Calculated properties

the gas-phase dissociative ionization e⁻ + SF3Br → SF2Br + F⁺ + 2 e⁻ was studied in r²SCAN-D4//ωB97X-D3(BJ) (remark: not checked against measurements), where its thermochemical threshold Eth(0 K) equals 21.17 eV. gaseous MoO2Cl(OMe) (name: chloro(methoxo)dioxomolybdenum) was studied in binary-encounter-Bethe (BEB) theory on Hartree-Fock orbitals with an ωB97M-V threshold (remark: not checked against measurements; Hartree-Fock's electronic state may differ from DFT's), where its total electron-impact ionization cross section at 12 eV equals 0.0918 Å², its total electron-impact ionization cross section at 15 eV equals 0.852 Å², its total electron-impact ionization cross section at 20 eV equals 3.24 Å², its total electron-impact ionization cross section at 30 eV equals 7.39 Å², its total electron-impact ionization cross section at 50 eV equals 11.3 Å² and its total electron-impact ionization cross section at 70 eV equals 12.6 Å². Mo(110) with adsorbed AlH3Cl was studied in optB88-vdW//rev-vdW-DF2 (remark: the same calculation in rev-vdW-DF2 missed its lab check; a bond is so stretched that an adsorbate may be little more than its pieces; some starts fell apart, so it may be short-lived), where its formation energy referenced to solid Al and gas-phase HCl and H2 equals -3.54 eV. Within ωB97M-V//ωB97X-D3(BJ), the gas-phase dissociation SbF4⁻ → SbF3 + F⁻ (remark: not checked against measurements) is found to have a 0 K dissociation energy of 2.98 eV. A Zn atom (bonded to 4 O; 3.98 Å from the defect) at interstitial H (charge +1; as a hydroxyl; nearest metals In at 2.7 Å, Ga at 2.9 Å, In at 2.9 Å, Ga at 3.2 Å and Ga at 3.3 Å) in amorphous In-Ga-Zn oxide (In:Ga:Zn = 1:2:1) was studied in r²SCAN (remark: not checked against measurements; a learned potential made the glass; includes a lasting rearrangement of the glass; without the cell's charged background, about 0.2 eV higher per unit of positive charge; with the core hole its sign may differ), where its initial-state contribution to the Zn 1s binding energy shift from the average over Zn atoms in the defect-free film equals -0.12 eV and its initial-state zinc 1s core-electron binding energy minus that of the same atom without the defect equals 0.04 eV. Within LDA, RP Ba3Sn2O7 (cell relaxed at zero pressure) (remark: not checked against measurements) is found to have an energy relative to 2 perovskite BaSnO3 + 1 rock-salt BaO of -491.0 meV per formula unit. Within ωB97M-V//ωB97X-D3(BJ), the gas-phase electron–WF5Cl collision process yielding the WF5⁺ fragment ion, a neutral Cl atom and 2 free electrons (remark: not checked against measurements) is found to have a thermochemical threshold Eth(0 K) of 12.29 eV. the gas-phase ion-pair formation e⁻ + Nb(NtBu)F2 → NbF2⁻ + NtBu⁺ (rearranged) + e⁻ was studied in r²SCAN-D4//ωB97X-D3(BJ) (remark: not checked against measurements), where its thermochemical threshold Eth(0 K) equals 10.30 eV. Within rev-vdW-DF2//r²SCAN+rVV10, the reaction Ru(EtCp)2 → C14H17Ru* + H* (by C-H scission; Ru(EtCp)2 = bis(ethylcyclopentadienyl)ruthenium) on bare Ru(0001) (1.01 nm² cell) (remark: r2SCAN+rVV10 missed its lab check on barriers; a higher saddle may lie on the way; crowded by its periodic images) is found to have an ETS relative to the separated reactants of -1.83 eV. The reaction OH* + aniline → NHPh* + H2O (surface group's replacement) on α-cristobalite SiO2(101) with 4.9 single silanols per nm² (1.63 nm² cell) was studied in rev-vdW-DF2//r²SCAN+rVV10 (remark: not checked against measurements), where its pre-reaction adsorption energy, negative when bound equals -0.75 eV, its ΔE_rxn from the separated reactants to the separated products equals 0.24 eV, its E(separated products, best site found) − E(separated reactants) equals 0.16 eV, its energy change from separated reactants to products still adsorbed on the surface equals -0.01 eV and its E_des (product) equals 0.26 eV. Within r²SCAN, an O atom (bonded to 1 Ga and 2 Zn; 3.88 Å from the defect) at an O vacancy (charge +2; the missing O was bonded to 1 In, 1 Ga and 2 Zn; nearest metals Ga at 2.4 Å, In at 2.5 Å, Zn at 2.5 Å, Zn at 2.8 Å and Ga at 3.2 Å) in reduced-density amorphous InGaZnO4 (ρ = 5.53 g cm⁻³) (remark: such values missed their lab check; a learned potential made the glass) is found to have a NQCC C_Q for ¹⁷O of 5.03 MHz and a quadrupolar asymmetry of 0.45. an isolated pair of neutral Mo and Tc atoms (lowest electronic state found, relative to the separate atoms) was studied in scalar-relativistic MP2 (remark: not checked against measurements; less sure, as one determinant describes the pair poorly), where its interaction potential at an internuclear distance of 0.8 Å equals 520.4 eV. Within ωB97M(2)//PBE0-D3(BJ), the gas-phase reaction Zr(iPr)(OMe)3 → ZrH(OMe)3 + propene (remark: not checked against measurements) is found to have a ΔrH(298 K) of 100.3 kJ mol⁻¹. A substitutional Ru impurity at the Ti site in intermetallic Al3Ti (I4/mmm) (tetragonal D0_22-ordered, space group I4/mmm (No. 139)) was studied in RPBE + defect scattering theory (remark: not checked against measurements), where its direction-averaged residual resistivity per atomic percent in the dilute limit equals 33.7 μΩ cm per at.%. Within HSE06 ΔSCF on r²SCAN geometries, an O atom (neighbours Ga at 1.85 Å (which has 3 O), Zn at 1.95 Å (4 O), In at 2.06 Å (6 O); 3.23 Å from the defect) at an O vacancy (charge 0; the missing O was bonded to 3 Ga; nearest metals Ga at 1.4 Å, Ga at 1.6 Å, Ga at 2.1 Å, Ga at 2.8 Å and Ga at 3.4 Å) in amorphous mixed oxide of indium, gallium and zinc in the atomic proportions 1:4:1 (remark: not checked against measurements; a learned potential made the glass) is found to have an O 1s core-level shift (CLS) from the mean O binding energy in the pristine film of -1.20 eV. Within scalar-relativistic PBE0, an isolated Ne⁰–Sr⁰ atom pair (most stable electronic state found, E = 0 for the dissociated atoms) (remark: not checked against measurements) is found to have an interaction potential at an internuclear distance of 0.5 Å of 801.8 eV, an interaction potential at an internuclear distance of 0.6 Å of 468.1 eV, an interaction potential at an internuclear distance of 0.7 Å of 274.6 eV, an interaction potential at an internuclear distance of 0.8 Å of 165.3 eV, an interaction potential at an internuclear distance of 0.9 Å of 104.3 eV and an interaction potential at an internuclear distance of 1 Å of 68.71 eV.